Computed values

At the optB88-vdW//rev-vdW-DF2 level, the reaction CHCCHCHCCH2C* → CCH2CCHCHCC* + H* on Ir(100) (remark: the same calculation in rev-vdW-DF2 missed its lab check) shows an E_a from the adsorbed reactant of 1.04 eV.

At the RPBE//rev-vdW-DF2 level, the surface step chd* → cyclo[CH2CHCHCHCHCH]* + H* on the Ru(0001) surface carrying 7.9 preadsorbed CO per nm² (1.02 nm² cell, chd: 1,3-cyclohexadiene) (remark: the reactant is unbound in this method, so this means little) shows an E_a from the adsorbed reactant of 0.08 eV.

At the r2SCAN+rVV10//rev-vdW-DF2 level, the reaction HiPr-amd* → iPr-amd* + H* on Al/Cu-terminated θ-CuAl2(101) (HiPr-amd: N,N'-diisopropylacetamidine, iPr-amd: N,N'-diisopropylacetamidinate) (remark: the same calculation in rev-vdW-DF2 missed its lab check) shows an E_a from the adsorbed reactant of 0.97 eV and an energy of the activated complex relative to the reactant in the gas phase of -0.74 eV.

At the rev-vdW-DF2 level, RhCl(PF3)2* → Rh(PF3)2* + Cl* on Rh(111) precovered with 15.9 Zn/nm² (1.57 nm² cell) (remark: this method missed its lab check on clean surfaces' barriers; it may split as it lands) shows an E_a from the adsorbed reactant of 0.11 eV.

At the RPBE//rev-vdW-DF2 level, the reaction MoH2Cp2* → MoHCp2* + H* on Mo(110) precovered with 11.4 O per nm² (1.75 nm² cell) (remark: an adsorbate's ring lies on the surface, and has nearly left its metal; the layer has a lower arrangement that the search missed; the barrier may be far too high, as the path may not begin at the reactant's lowest pose; the layer rearranges into a higher form than its reference, and a lower one may exist; only an estimate, as no saddle converged; the reactant is unbound in this method, so this means little) shows an E_a from the adsorbed reactant of 0.89 eV.

According to rev-vdW-DF2, the dissociation of adsorbed Al(CH3)2ClF into adsorbed Al(CH3)2F and Cl on the Al/Ru-terminated RuAl(110) surface (remark: this method missed its lab check; an adsorbate has partly split) has an E_a from the adsorbed reactant of 0.05 eV.

According to r2SCAN+rVV10//rev-vdW-DF2, loss of one H atom from adsorbed CH3N(CH2)CH2 to the surface, forming CH3N(CH)CH2* and H*, on Al-terminated Ni2Al3(10-11) (remark: the same calculation in rev-vdW-DF2 missed its lab check) has an E_a from the adsorbed reactant of 1.35 eV.

According to optB88-vdW//rev-vdW-DF2, the reaction Ni(iPr-amd)2* → Ni(iPr-amd)* + iPr-amd* on Ni/Si-terminated NiSi(111) precovered with 3.9 CH3 per nm² (1.54 nm² cell, iPr-amd: N,N'-diisopropylacetamidinate) (remark: the same calculation in rev-vdW-DF2 missed its lab check on clean surfaces' barriers; an adsorbed state may be short-lived; the surface itself rearranges; the layer rearranges into a higher form than its reference, and a lower one may exist; a lower path may have been missed) has an E_a from the adsorbed reactant of 0.35 eV.